Computed values

r2SCAN+U gives SrHfVO5 (#15) a V spin moment magnitude (with SOC) of 0.73 Bohr magnetons and a total spin moment (SOC included) of 1.00 μB per formula unit.
r2SCAN+U gives Rb<sub>3</sub>PuCl<sub>6</sub> (#14) a Pu spin moment magnitude (with SOC) of 4.55 Bohr magnetons and a total spin moment (SOC included) of 4.85 μB per formula unit.
DFT-r2SCAN gives K3AgHg2F9 (P-3m1) an Ag spin moment magnitude (with SOC) of 0.46 Bohr magnetons.
r2SCAN+U gives Cu<sub>4</sub>PtO<sub>5</sub> (#10) a Cu spin moment magnitude (with SOC) of 0.58 Bohr magnetons and an O spin moment magnitude (with SOC) of 0.08 Bohr magnetons.
r2SCAN+rVV10 predicts that CsKPaBr<sub>6</sub> (#163) has a Pa spin moment magnitude (with SOC) of 0.90 Bohr magnetons and a total spin moment (SOC included) of 0.94 μB per formula unit.
DFT-r2SCAN gives anti-ThCr2Si2-type Ce<sub>2</sub>BiO<sub>2</sub> a Ce spin moment magnitude (with SOC) of 0.76 Bohr magnetons and a total spin moment (SOC included) of 1.56 μB per formula unit.
DFT-r2SCAN gives MnAu12In3 (P4/mmm) a Mn spin moment magnitude (with SOC) of 4.35 Bohr magnetons.
DFT-r2SCAN gives TaNbFe<sub>2</sub> (#123) a Ta spin moment magnitude (with SOC) of 0.35 Bohr magnetons, a Nb spin moment magnitude (with SOC) of 0.36 Bohr magnetons, a Fe spin moment magnitude (with SOC) of 1.70 Bohr magnetons and a total spin moment (SOC included) of 2.07 μB per formula unit.
r2SCAN+U predicts that Co<sub>3</sub>U<sub>2</sub>O<sub>8</sub> (#58) has a Co spin moment magnitude (with SOC) of 2.54 Bohr magnetons and a U spin moment magnitude (with SOC) of 0.82 Bohr magnetons.
r2SCAN+U predicts that K3WCl2F6 (P-3m1) has a W spin moment magnitude (with SOC) of 0.41 Bohr magnetons.
r2SCAN+rVV10 predicts that Rb2PbNp2Se6 (C2/m) has a Np spin moment magnitude (with SOC) of 2.89 Bohr magnetons.
DFT-r2SCAN gives WFeCo<sub>2</sub> (#123) a W spin moment magnitude (with SOC) of 0.40 Bohr magnetons, a Fe spin moment magnitude (with SOC) of 2.20 Bohr magnetons, a Co spin moment magnitude (with SOC) of 0.25 Bohr magnetons and a total spin moment (SOC included) of 1.98 μB per formula unit.
DFT-r2SCAN predicts that AlPu<sub>3</sub>S<sub>6</sub> (#36) has a Pu spin moment magnitude (with SOC) of 4.54 Bohr magnetons.
r2SCAN+rVV10 predicts that CsAuNpTe<sub>3</sub> (#63) has a Np spin moment magnitude (with SOC) of 3.18 Bohr magnetons.
DFT-r2SCAN predicts that MnPdPtGa (#119) has a Mn spin moment magnitude (with SOC) of 4.04 Bohr magnetons.
r2SCAN+U gives KNaNpO<sub>3</sub> (#11) a Np spin moment magnitude (with SOC) of 2.34 Bohr magnetons and a total spin moment (SOC included) of 2.86 μB per formula unit.